First-principles data

the gas-phase ion-pair formation e⁻ + SiBr(NMe2)2 → SiBr(NMe2)⁺ + NMe2⁻ + e⁻ was studied in r2SCAN-D4//ωB97X-D3(BJ) (remark: not checked against measurements), where its thermodynamic energy threshold E_thr at 0 K equals 9.78 eV. An Al atom (in CH3AlCl; bonded to C and Cl, and to O of the surface) of reacted AlMe2Cl (split into CH3AlCl (on O) and CH3 (on Si)) on dried a-SiO2 with strained, exposed Si atoms and 1.4 free OH groups per nm² (at a coverage of 0.69/nm²) was studied in HSE06 ΔSCF on r2SCAN+rVV10 geometries (remark: its lab check passed, but had no case like this; one small patch, and a learned potential made the glass; the surface is metastable, as it has a lower form; its calibration, in a metal, may not carry over; other products may be lower), where its Al 2p3/2 XPS binding energy referred to the vacuum level of the surface before adsorption and calibrated to a single measured peak equals 80.91 eV.